First-principles data

1. 180° polarization domain wall on the (010) plane of orthorhombic Hf₀.₅Zr₀.₅O₂ (space group No. 29, Pca2_1), with the tetragonal pattern reversed and the polar layers in register, which is locally Pbca, cations ordered in planes that alternate along c, at -3% biaxial strain across the polar axis: r2SCAN+rVV10 mean bond length of Hf (inside a domain) 2.118 Å, mean bond length of Zr (inside a domain) 2.134 Å, mean bond length of Hf (at the wall) 2.117 Å, mean bond length of Zr (at the wall) 2.132 Å, mean bond length of Hf (at the moving wall's transition state) 2.156 Å, mean bond length of Zr (at the moving wall's transition state) 2.167 Å